DFT results

compound & system & theory & remark & result \\
\hline
bare Cu(111) & reaction RuO4 → RuO3* + O* at a full inhibitor layer of benzotriazole (bound by benzotriazole → C6H4N3* + ½ H2; 4.7 per nm²), less one molecule per cell,, 1.48 nm² cell & rev-vdW-DF2//r2SCAN+rVV10 & not checked against measurements; the inhibitors move aside, over an unknown barrier & E(adsorbed products) − E(separated reactants) -1.24 eV \\
surface reaction MoF6* + SiI3* ⟶ MoF5* + SiFI3* on the Si-terminated tetragonal MoSi2(112) slab & - & RPBE//rev-vdW-DF2 & this method puts whole depositions too far uphill; an adsorbate has partly split & ΔE$_{rxn}$ (species adsorbed separately) -0.39 eV \\
amorphous Si3N4 with 4.3 NH2 and 4.3 NH per nm² & reaction N-H* + MoCp2H2 → N-MoH(C5H5)2* + H2 (MoCp2H2 = bis(cyclopentadienyl)dihydridomolybdenum) at a full inhibitor layer of acetylacetone (enol) (bound by Hacac + NH2* → C5H7O2* + NH3; 3.4 per nm²), less one molecule per cell,, 1.16 nm² cell & r2SCAN+rVV10 & not checked against measurements; its edge-sharing tetrahedra may be unusually reactive; one patch of a glass that a learned potential made; the slab has a lower form & E(adsorbed products) − E(separated reactants) 1.39 eV \\
reaction (Cp)* → CHCHCHCHCH* on Ni/Si-terminated NiSi(111) & - & optB88-vdW//rev-vdW-DF2 & not checked against measurements & ΔE$_{rxn}$ (species adsorbed separately) 0.39 eV \\
C$_{2}$H$_{5}$* → CH$_{3}$* + CH$_{2}$* over the Si-terminated (011) facet of IrSi (b < a < c) & - & r2SCAN+rVV10//rev-vdW-DF2 & not checked against measurements & ΔE$_{rxn}$ (species adsorbed separately) -0.09 eV \\
bare a-HfO$_{2}$ & reaction [C2H6N]* + MoO2Cl2 → Cl* + [C2H6N]MoO2Cl at a full inhibitor layer of (dimethylamino)trimethylsilane (bound by SiMe3(NMe2) → SiC3H9* + C2H6N*; 0.8 per nm²), 1.19 nm² periodic slab model & optB88-vdW//r2SCAN+rVV10 & not checked against measurements; one patch of a glass that a learned potential made & ΔE, separated reactants → separated products -0.73 eV \\
W(110) (clean surface) & reaction toluidine → C7H8N* + H* (by N-H scission; toluidine = p-toluidine), 1.13 nm² periodic slab model & r2SCAN+rVV10 & not checked against measurements & ΔE, separated reactants → adsorbed products, annealed surface -4.07 eV \\
the reaction CH3CH(CH2)OH* → CH3C(CH2)OH* + H* on Ir(111) & - & rev-vdW-DF2 & not checked against measurements & ΔE$_{rxn}$ (species adsorbed separately) -0.29 eV \\